Computed values

ClF3 on θ-TaN(0001) carrying a complete NH overlayer in the lattice sites of the next N layer, coverage 1.12 per nm², reacted: split into F2Cl (unbound) and HF (with H from the surface, unbound), 1 Cl-F bond opened / r²SCAN+rVV10 (remark: an idealized termination) / net Bader charge on the adsorbate's original atoms -1.64 e / work function change on adsorption 2.93 eV